Simulation summary

bare Mo(110), reaction C7H15F3NSi* → CH2* + C6H13F3NSi* at a full inhibitor layer of (dimethylamino)dimethyl(3,3,3-trifluoropropyl)silane (bound by SiMe2(C2H4CF3)(NMe2) → SiC7H15NF3* + ½ H2; 2.0 per nm²), 1.54 nm² cell
functional: r2SCAN+rVV10
remark: the reference surface relaxed to a lower form
transition-state Bader charge of the reacting Mo atom: 0.23 e
transition-state Bader charge of the reacting Si atom: 2.50 e
transition-state Bader charge of the reacting C atom: -1.08 e
transition-state Bader charge of the reacting N atom: -1.45 e